First-principles data

amorphous Al2O3 with 7.2 F per nm², C atom (bonded to 2 C and N) of intact adsorbed aniline, coverage 0.90 per nm² by PBEsol ΔSCF on r2SCAN+rVV10 geometries (remark: its lab check passed, but had no case like this; one small patch, and a learned potential made the glass; the surface is metastable, as it has a lower form; a bond of the surface opens) → carbon 1s ionisation energy referred to the adsorbate-free surface's vacuum level after calibration against a single measured line 292.26 eV
low-cristobalite SiO2 (101) facet terminated by single silanols at 4.9/nm², C atom (in a molecule with no bond to the surface; bonded to 2 H and 2 C) of intact adsorbed EtCOOH, surface concentration Γ = 0.61 nm⁻² by HSE06 ΔSCF on r2SCAN+rVV10 geometries (remark: its lab check passed, but had no case like this) → carbon 1s ionisation energy referred to the adsorbate-free surface's vacuum level after calibration against a single measured line 291.17 eV